{"formula": "ordered Sn0.25Si0.75", "sg": "Pmmn, no. 59", "case": "(100) surface, d_slab = 8.1 Å, hydrogen termination", "xc": "HSE06", "computed energy gap [eV]": 1.85}
{"formula": "ordered In0.5Ga0.5S0.75Te0.25", "sg": "Pm, no. 6", "case": "neutral antisite tellurium on the indium sublattice (6-fold site), supercell size: 32 atoms", "xc": "HLE16", "computed largest gap near E_F [eV]": 0.571, "computed occupied-unoccupied gap [eV]": 0.000}
{"formula": "InBiO2", "case": "(10-10) surface slab, ≈9-Å-thick layer with the outermost Bi substituted by Sb, indices in the ordered crystal's lattice basis", "xc": "PBEsol", "remark": "doubtful", "D(E) averaged from about 0.2 eV below to about 0.2 eV above E_F [states/eV per atom]": 0.216}
{"formula": "HfAuIn", "sg": "P-6m2", "xc": "HSE06", "computed energy gap [eV]": 0.00}